- Si(100) (bare, buckled dimers, p(2×2)) vs. SiO2 (amorphous, 4.1 OH nm⁻²), initial uptake of SiHCl3 with no inhibitor, precursor pressure at the surface 10 Pa: transition-state theory on HSE06-D3(BJ)//r2SCAN+rVV10 (no better than guessing on published processes) (remark: r2SCAN+rVV10 missed its lab check on sticking probabilities; first steps on ideal surfaces, not a film's selectivity; one patch of a glass that a learned potential made; the slab has a lower form; this approach missed its lab check on selectivity) log10 of the uptake-rate selectivity for bare Si over SiO2 at 400 °C 5.7, log10 of the uptake-rate selectivity for bare Si over SiO2 at 500 °C 5.2, log10 of the uptake-rate selectivity for bare Si over SiO2 at 600 °C 4.6